r²SCAN gives ScAgCuIn in F-43m (+2% biaxial strain in the (001) plane, other dimensions held) a N(E) within ~0.2 eV of E_F of 0.373 states/eV per atom, a ⟨v_F⟩ of 6.192 10⁵ m/s, an energy relative to the unstrained structure of 9.061 meV per atom and a mean biaxial stress (tension positive) of 3.838 GPa.